Computed values

| Crystal | System | Functional | Remark | E$_{ads}$ of the molecule (negative = bound) [eV] |
|---|---|---|---|---|
| amorphous Si$_3$N$_4$ with surface densities of 4.3 NH$_2$ and 4.3 NH per nm² | Mo(C6H6)2 adsorbed on a full inhibitor layer of acetic acid (bound by AcOH + NH2* → C2H3O2* + NH3; 4.3 per nm²), supercell area of 1.16 nm² | optB88-vdW//r²SCAN+rVV10 | not checked against measurements; a structure isn't fully relaxed; one patch of a glass that a learned potential made; the slab has a lower form | -0.93 |
| amorphous SiO$_2$ with 4.1×10¹⁴ OH/cm² | bis(acetylacetonato)dicarbonylruthenium adsorbed on a full inhibitor layer of acetic acid (bound by AcOH + OH* → C2H3O2* + H2O; 3.4 per nm²), supercell area of 1.45 nm² | ωB97M-V//r²SCAN+rVV10 | not checked against measurements; crowded by its periodic images; one patch of a glass that a learned potential made; the slab has a lower form | -1.19 |
| amorphous Al$_2$O$_3$ with 7.2×10¹⁴ OH/cm² | MoO2Cl2 adsorbed on a full inhibitor layer of ethanol (bound by EtOH + OH* → C2H5O* + H2O; 5.4 per nm²), less one molecule per cell,, supercell area of 1.11 nm² | optB88-vdW//r²SCAN+rVV10 | not checked against measurements; one patch of a glass that a learned potential made; the slab has a lower form | -1.03 |
| clean W(110) | (cyclopentadienyl)tris(dimethylamido)hafnium adsorbed on a full inhibitor layer of thiophene (bound by thiophene → C4H4S*; 2.7 per nm²), supercell area of 1.48 nm² | optB88-vdW//r²SCAN+rVV10 | not checked against measurements | -1.14 |
| clean Ru(0001) | aniline adsorbed, supercell area of 1.01 nm² | rev-vdW-DF2//r²SCAN+rVV10 | this method missed its lab check on desorption | -3.03 |
| bare Mo(110) | MoOCl4 adsorbed on a full inhibitor layer of pyridine (bound by pyridine → C5H4N* + ½ H2; 4.6 per nm²), 1.54 nm² cell | rev-vdW-DF2//r²SCAN+rVV10 | not checked against measurements; the adsorbed precursor is ionized, so this holds only at about one per cell | -2.40 |
| bare Cu(111) | HfCl4 adsorbed on a full inhibitor layer of methanesulfonic acid (bound by MeSO3H → CH3SO3* + ½ H2; 5.4 per nm²), 1.48 nm² cell | r²SCAN+rVV10 | not checked against measurements; the reference layer relaxed to a lower form | -1.06 |
| amorphous HfO$_2$ with 6.7×10¹⁴ OH/cm² | tetrakis(tert-butoxo)hafnium adsorbed on a full inhibitor layer of butylphosphonic acid (bound by BuPO3H2 + OH* → PC4H10O3* + H2O; 3.3 per nm²), supercell area of 1.19 nm² | rev-vdW-DF2//r²SCAN+rVV10 | not checked against measurements; crowded by its periodic images; one patch of a glass that a learned potential made | -0.88 |
| bare TiN(100) | bis(ethylcyclopentadienyl)ruthenium adsorbed on a full inhibitor layer of trimethoxy(propyl)silane (bound by Si(nPr)(OMe)3 → SiC5H13O2* + CH3O*; 1.7 per nm²), less one molecule per cell,, 1.78 nm² cell | r²SCAN+rVV10 | not checked against measurements; its electronic state is in doubt | -1.08 |